r2SCAN meta-GGA gives a (311̄)-oriented surface of Ti₅N₂ in No. 15 a work function Φ of 3.05 eV. r2SCAN, with independent particles gives GdMgSn in I4/mmm a film k at 365 nm of 2.43 and a Re(ñ) of the film at 365 nm of 2.76.